Formula; Symmetry; System; Theory; Remark; Result; observed
Y8CuSe7; I4/mmm, tetragonal; -; r2SCAN+SOC; -; electronic DOS in a window of about ±0.4 eV centered on the Fermi energy 0.427 states/eV per atom; -
MgAg6Al; P4/mmm, tetragonal; Cd_Al defect, sublattice concentration 1/4; DFT-LDA; -; electronic DOS in a window of about ±0.4 eV centered on the Fermi energy 0.286 states/eV per atom; -
2H-SnS2; P-3m1, trigonal; -; TASK; -; "theoretical widest gap in the density of states around E_F 2.212 eV; theoretical E_gap (HOMO-LUMO) 2.212 eV"; band gap 2.2 eV (2H, indirect)
ordered Mg0.2Cd0.2Hg0.6Te; Imm2, orthorhombic; (010) facet, d_slab = 9.2 Å; HSE06 hybrid DFT; -; theoretical band gap 1.6 eV; -
Mg3WN3; Cmcm; (001) surface, 11.1 Å film; DFT (PBEsol); -; workfunction 3.4 eV; -
RuPdGeSi; Pmn2_1, orthorhombic; (100) facet, d_slab = 9.4 Å; HSE06 hybrid DFT; -; workfunction 4.7 eV; -
LaScO3; P-6m2; (11-20) surface, 17.8 Å film; DFT (PBEsol); -; VBM depth below vacuum 4.9 eV; -
ordered In0.6Ga0.4P0.4As0.6; Cm, monoclinic; -; HSE06 hybrid DFT; -; "cell length a 13.72 Å; unit cell dimension b 4.127 Å; c lattice constant 10.14 Å; ρ_calc 5.113 g/cc; mean nearest-neighbour (NN) spacing 2.482 Å; angle β between the conventional lattice vectors a and c 119.3 degrees"; -
Y3Pd2Sn3; P-62m; -; MACE-MPA-0 (machine-learned potential); without LO-TO splitting; highest optical phonon frequency at Γ 159 cm-1; -
HfTa2C2; Immm, orthorhombic; -; r2SCAN+D3(BJ)+SOC; -; electronic DOS in a window of about ±0.2 eV centered on the Fermi energy 0.280 states/eV per atom; -
CaPd3Au2; P6/mmm, hexagonal; La_Ca defect, sublattice concentration 1/6; r2SCAN meta-GGA; -; electronic DOS in a window of about ±0.4 eV centered on the Fermi energy 0.485 states/eV per atom; -
YAsSe; Pnma, orthorhombic; (010) facet, d_slab = 5.8 Å; DFT (PBEsol); -; workfunction 4.7 eV; -
ZrNbMn4; F-43m, cubic; -; r2SCAN meta-GGA; -; "electronic DOS in a window of about ±0.4 eV centered on the Fermi energy 0.868 states/eV per atom; spin polarization near the Fermi level 23.39 %; maximum local spin moment 2.017 μ_B"; -
Au3Ag2; P4/m, tetragonal; -; DFT (PBEsol); -; electronic DOS in a window of about ±0.4 eV centered on the Fermi energy 0.246 states/eV per atom; -
Sc2HfIr3; P4/mmm, tetragonal; (110) facet, d_slab = 8.8 Å; DFT-LDA; -; workfunction 4.0 eV; -
TiMo6; Fmmm, orthorhombic; (100) facet, d_slab = 7.8 Å; HSE06 hybrid DFT; doubtful: it includes the strain energy of another functional's geometry; surface energy 3.4 J m⁻²; -
WAl; P4/nmm, tetragonal; (101) facet, d_slab = 11.3 Å; SOGGA; -; surface energy 3.2 J m⁻²; -
Nb4W2RuCu; R-3m, rhombohedral; Ta_W defect, sublattice concentration 1/8; BEEF-vdW; -; electronic DOS in a window of about ±0.4 eV centered on the Fermi energy 0.623 states/eV per atom; -
Ti5PtZn2; I4/mmm; (100) surface, 3.8 Å film; DFT (PBEsol); -; surface energy 1.9 J m⁻²; -
SrScAgTe3; P2_1/m, monoclinic; (001) facet, d_slab = 9.5 Å; HSE06 hybrid DFT; -; electron affinity 3.8 eV; -
Rh5Zn4Si; P4/mmm, tetragonal; (110) facet, d_slab = 8.3 Å; r2SCAN meta-GGA; -; surface energy 1.8 J m⁻²; -
BaAl2Te4; P4/nbm, tetragonal; (100) facet, d_slab = 8.4 Å; BEEF-vdW; -; VBM depth below vacuum 5.8 eV; -
Mg2Zn3SSe4; Cm; (010) surface, 6.0 Å film; HSE06 hybrid DFT; -; theoretical lowest direct bandgap 3.320 eV; -
Pt2B; P6_3/mmc, hexagonal; (10-11) facet, d_slab = 4.9 Å; r2SCAN meta-GGA; -; workfunction 5.6 eV; -
WMoC; P-3m1; (10-10) surface, 10.5 Å film; HSE06 hybrid DFT; -; workfunction 3.7 eV; -
Ba5O4; I4/m, tetragonal; -; r2SCAN+D3(BJ); -; theoretical band gap 0.0 eV; -
ZrTiV2N4; R3m; -; HSE06 hybrid DFT; -; electronic DOS in a window of about ±0.4 eV centered on the Fermi energy 0.402 states/eV per atom; -
La9ScSn2; P4/mmm; neutral La vacancy (site 3 of 4), 24-atom cell, from the pure elements; DFT-LDA; doubtful: it includes the strain energy of another functional's geometry; defect formation enthalpy ΔH_f 1.8 eV; -
ordered FeSbSe0.25S0.75; P1, triclinic; -; MS-PBEl; doubtful: it includes the strain energy of another functional's geometry; FeSbSe–FeSbS mixing energy (P21/c endmembers as reference) 6.853 meV atom⁻¹; -
La2CoSi; R3m, rhombohedral; (11-20) facet, d_slab = 4.0 Å; DFT-LDA; doubtful: it includes the strain energy of another functional's geometry; surface energy 1.1 J m⁻²; -
CoSeBr; C2/m, monoclinic; two-dimensional (2D) nanosheet, 2-layer; rVV10; -; energy of cleavage 0.4 J m⁻²; -
ordered Ga0.375Al0.625As; Pmm2, orthorhombic; Si_Ga defect (site 1 of 2), sublattice concentration 1/6; r2SCAN meta-GGA; -; "cell length a 4.058 Å; unit cell dimension b 7.990 Å; c lattice constant 11.24 Å; mean distance between the dopant and its 4 nearest neighbours 2.399 Å; per-atom volume change ΔV/V_0 -0.235 %"; -